Calculated properties

Calculations on the etch reaction MnCl2(s) + HI(g) → MnClI(g) + HCl(g) of MnCl2 (bulk) (R-3m) with r2SCAN+rVV10 yield an overall reaction energy per removed atom of 2.18 eV.
Calculations on the etch reaction CuCl(s) + CH3SH(g) → Cu(SCH3)(g) + HCl(g) of CuCl (bulk) (F-43m) with RPBE//r2SCAN+rVV10 (remark: only r2SCAN+rVV10 has a lab check's verdict) yield an overall reaction energy per removed atom of 1.63 eV.
Calculations on the reaction Al* + 3 F* + 2 CH3CN(g) → Al vacancy + AlF3(CH3CN)2(g) at a top Al atom (originally bonded to 3 F and 3 O) on fluorinated α-Al2O3(0001), with 10.2 F per nm² (in a rebuilt form of the surface, 1.37 nm² cell) with r2SCAN+rVV10 (remark: not checked against measurements; the surface has many rebuilt forms, and lower ones may exist) yield an overall reaction energy per removed atom of 2.84 eV.
With ωB97M-V//r2SCAN+rVV10, we obtain for the etch reaction MgO(s) + 2 CH3SH(g) → Mg(SCH3)2(g) + H2O(g) of bulk MgO (Fm-3m) (remark: only r2SCAN+rVV10 has a lab check's verdict) an overall reaction energy per removed atom of 3.30 eV.
With HSE06-D3(BJ)//r2SCAN+rVV10, we obtain for the reaction Zn* + 2 F* + 2 PEt3(g) → Zn vacancy + ZnF2(PEt3)2(g) at a top Zn atom (originally bonded to 5 F) on ZnF2(110) (1.65 nm² supercell) (remark: not checked against measurements) an overall reaction energy per removed atom of 1.32 eV.
Calculations on the reaction Al* + 3 F* + N2H4(g) → AlF3(N2H4)(g) at the added Al atom (originally bonded to 5 F) on α-AlF3(01-12) plus one AlF3 unit (1.92 nm² supercell) with HSE06-D3(BJ)//r2SCAN+rVV10 (remark: not checked against measurements) yield an overall reaction energy per removed atom of 1.39 eV.
With rev-vdW-DF2//r2SCAN+rVV10, we obtain for the reaction Sn* + 4 F* + 2 C2H6(g) → Sn vacancy + SnF2(C2H5)2(g) + 2 HF(g) at a top Sn atom (originally bonded to 5 O and 1 F) on fluorinated (110) face of rutile-phase SnO2 carrying 9.3 fluorine atoms per square nanometer (1.29 nm² supercell) (remark: r2SCAN+rVV10 missed its lab check on which materials etch; sensitive to the slab's thickness) an overall reaction energy per removed atom of 5.58 eV.
Calculations on the etch reaction GaF3(s) + CH3CN(g) → GaF3(CH3CN)(g) of bulk GaF3 (R-3c) with HSE06-D3(BJ)//r2SCAN+rVV10 (remark: only r2SCAN+rVV10 has a lab check's verdict) yield an overall reaction energy per removed atom of 1.33 eV.